Simulation summary

compound; space group; system; method; ⟨d⟩ from the doped site to its 16 NNs [Å]; ΔV/V (per-atom volumes) [%]
Bi2K; I41/amd, tetragonal; substitutional Zr impurity at the K site, 1-in-8 doping, with +3.6% equibiaxial strain parallel to (001); PBEsol; 3.935; -3.853